We ran harmonic transition-state theory on rev-vdW-DF2 on the reaction MoO(acac)2* → MoO(acac)* + acac* on Mo(110) (acac: acetylacetonate) (remark: this method missed its lab check on barriers; the barrier may be far too high, as the path may not begin at the reactant's lowest pose) and found that its log10 of the forward rate constant in s⁻¹ at 200 °C is 7.9, its log10 of the forward rate constant in s⁻¹ at 300 °C is 8.9, its log10 of the forward rate constant in s⁻¹ at 400 °C is 9.7 and its base-10 logarithm of the per-site reverse rate constant in s⁻¹ at 300 °C and unit coverages is 1.0.
When *CH3C(CH)CH3 → *CH3C(C)CH3 + *H over Ru(0001) is calculated with harmonic transition-state theory on rev-vdW-DF2 (remark: this method missed its lab check on barriers), the log10 of the forward rate constant in s⁻¹ at 200 °C is 12.7, the log10 of the forward rate constant in s⁻¹ at 300 °C is 12.9, the log10 of the forward rate constant in s⁻¹ at 400 °C is 13.0 and the base-10 logarithm of the per-site reverse rate constant in s⁻¹ at 300 °C and unit coverages is 7.6.
We ran harmonic transition-state theory on optB88-vdW//rev-vdW-DF2 on *SiHCl3 → *SiCl3 + *H over Rh(211) (remark: the same calculation in rev-vdW-DF2 missed its lab check on barriers; it probably has a faster way to split; further bonds break past the saddle) and found that its log10 of the forward rate constant in s⁻¹ at 200 °C is 12.1, its log10 of the forward rate constant in s⁻¹ at 300 °C is 12.2, its log10 of the forward rate constant in s⁻¹ at 400 °C is 12.3, its base-10 logarithm of the per-site reverse rate constant in s⁻¹ at 300 °C and unit coverages is -2.1 and its log10 of the reaction probability per gas-surface collision at 300 °C is 0.0.
When bond cleavage in Mo(NH3)I* yielding Mo(NH2)I* and H* on the Mo/N-terminated (001) facet of β-phase Mo2N is calculated with harmonic transition-state theory on r2SCAN+rVV10//rev-vdW-DF2 (remark: the same calculation in rev-vdW-DF2 missed its lab check on barriers), the log10 of the forward rate constant in s⁻¹ at 200 °C is 4.1, the log10 of the forward rate constant in s⁻¹ at 300 °C is 5.4 and the log10 of the forward rate constant in s⁻¹ at 400 °C is 6.3.
We ran harmonic transition-state theory on optB88-vdW//rev-vdW-DF2 on the reaction Al(N(CH3)2)2(acac)* → Al(N(CH3)2)(acac)* + N(CH3)2* on Al-terminated RuAl(100) (acac: acetylacetonate) (remark: the same calculation in rev-vdW-DF2 missed its lab check on barriers; the program warned about an electronic state) and found that its log10 of the forward rate constant in s⁻¹ at 200 °C is 8.9, its log10 of the forward rate constant in s⁻¹ at 300 °C is 9.5, its log10 of the forward rate constant in s⁻¹ at 400 °C is 9.8, its base-10 logarithm of the per-site reverse rate constant in s⁻¹ at 300 °C and unit coverages is 10.2 and its log10 of the reaction probability per gas-surface collision at 300 °C is 0.0.
We ran harmonic transition-state theory on optB88-vdW//rev-vdW-DF2 on the reaction CH3OH* → CH2OH* + H* on Al/Ni-terminated NiAl(110) (remark: the same calculation in rev-vdW-DF2 missed its lab check on barriers) and found that its log10 of the forward rate constant in s⁻¹ at 200 °C is -2.6, its log10 of the forward rate constant in s⁻¹ at 300 °C is -0.1, its log10 of the forward rate constant in s⁻¹ at 400 °C is 1.6, its base-10 logarithm of the per-site reverse rate constant in s⁻¹ at 300 °C and unit coverages is 5.1 and its log10 of the reaction probability per gas-surface collision at 300 °C is -9.9.
When Ir(CH2CHCH2)(CO)3* + O* → Ir(CH2CCH2)(CO)3* + OH* on Ir(211) is calculated with harmonic transition-state theory on optB88-vdW//rev-vdW-DF2 (remark: the same calculation in rev-vdW-DF2 missed its lab check on barriers; the barrier may be far too high, as the path may not begin at the reactant's lowest pose; probably too high; only an estimate, as no saddle converged), the log10 of the forward reaction rate per site in s⁻¹ at unit coverages and 200 °C is 7.1, the log10 of the forward reaction rate per site in s⁻¹ at unit coverages and 300 °C is 8.4, the log10 of the forward reaction rate per site in s⁻¹ at unit coverages and 400 °C is 9.3 and the base-10 logarithm of the per-site reverse rate constant in s⁻¹ at 300 °C and unit coverages is 0.8.
When the reaction CHNH* → CNH* + H* on Co/Si-terminated CoSi2(110) is calculated with harmonic transition-state theory on optB88-vdW//rev-vdW-DF2 (remark: the same calculation in rev-vdW-DF2 missed its lab check on barriers), the log10 of the forward rate constant in s⁻¹ at 200 °C is -1.2, the log10 of the forward rate constant in s⁻¹ at 300 °C is 1.3, the log10 of the forward rate constant in s⁻¹ at 400 °C is 3.1 and the base-10 logarithm of the per-site reverse rate constant in s⁻¹ at 300 °C and unit coverages is 5.7.